First-principles data

At the r²SCAN+U level, Tl3UCl7 (P1) shows an avg. Bader charge (Tl) of 0.78 e, an avg. Bader charge (U) of 2.45 e and an avg. Bader charge (Cl) of -0.68 e.